Calculated properties

## gas-phase abstraction Al(CH3CH(CH3)O)(CH3)2 + Br → Al(CH3CH(CH3)O)(CH2)(CH3) + HBr
ωB97X-D3(BJ) results
Hirshfeld charge on the Al in the first product: 0.58 e
Br-H distance (new bond in the second product): 1.42 Å
Br-H Mayer bond order (new bond in the second product): 0.99
Hirshfeld charge on the Br in the second product: -0.10 e